Computed values

HSE06 hybrid DFT gives CsNbWTe4 in Pbcm a volume per atom of 32.6 Å^3/atom. r2SCAN meta-GGA predicts that intermetallic MnPd₇ in P-6m2, no. 187 has a volume per atom of 15.0 Å^3/atom.